Compound; Case; Method; Remark; Arrhenius activation energy for desorption of the gaseous product at 250 °C [eV]; log10 of the first-order rate constant for desorption of the gaseous product in s⁻¹ at 250 °C
methylated amorphous SiO2 with 2.8 Si-CH3/nm² and 1.4 OH/nm² (model of SiOCH); reaction O-H* + TiBr4 → O-TiBr3* + HBr, 1.45 nm² cell, gas at 10 Pa; transition-state theory on rev-vdW-DF2//r2SCAN+rVV10; "not checked against measurements; one patch of a glass that a learned potential made; the slab may have a lower form"; 0.20; 12.0